First-principles data

HSE06 run on Hf2S3 (R-3) finished: calculated band gap E_g = 0.00 eV
HSE06 run on Ga4Al4As7Sb (Cm) finished: calculated maximum bandgap in the neighbourhood of the Fermi energy = 1.400 eV, calculated HOMO-LUMO energy gap ΔE_HL = 1.400 eV
HSE06 run on LiAlO2 (I41/amd), Cd_Al center, substituted fraction x = 1/10 finished: calculated maximum bandgap in the neighbourhood of the Fermi energy = 5.798 eV, calculated HOMO-LUMO energy gap ΔE_HL = 1.102 eV, total spin moment m_s of the cell = 1 μB, highest spin moment of any atom = 0.252 μB
PBEsol+D3 run on Cs2SnCl2I2 (I4/mmm), (100) surface, 5.5 Å film finished: ionisation energy = 5.10 eV
PBEsol run on Cr5Te6Se2 (C2/m) finished: density of electronic states g(E) within roughly 0.4 eV on either side of the Fermi level = 0.432 states/eV per atom, DOS spin polarization near E_F = 66.98 %, highest spin moment of any atom = 2.933 μB
HSEsol run on Sc5BiSe4 (001) surface (Immm), film thickness 9.7 Å finished: workfunction = 3.21 eV
HSE06 run on Nb3W3PtAl (R3) finished: calculated band gap E_g = 0.00 eV
PET-OMat-S (machine-learned potential) run on Co2Ru4Ni6Cu3 (C2/m) finished: bulk elastic modulus = 203 GPa